[DFT (PBEsol)] BaSrFe2O6 in Fm-3m: formation energy = -2.1 eV/atom
[TPSSh] Mg4Cd2TeSe5 in P1, +2% uniaxial strain along [001]: calculated band gap = 2.5 eV
[HSE06+BSE] Mg2SiO4 (magnesium orthosilicate) in P-3m1, +3% (0001) biaxial strain, out-of-plane dimension fixed: binding energy of the lowest direct exciton = 0.730 eV, refractive index at 589 nm with excitons = 1.721 [measured: unstrained Mg2SiO4 (forsterite, Pnma): refractive index 1.63 (at 589 nm, single value)]
[DFT-LDA] Pb7Ge4Si in P3m1: formation energy = 0.4 eV/atom